Calculated properties

Crystal & Space group & Functional & K_0 [GPa] & observed \\
\hline
uranium diarsenide & P4/nmm & DFT (PBEsol) & 114 & bulk modulus 101 GPa \\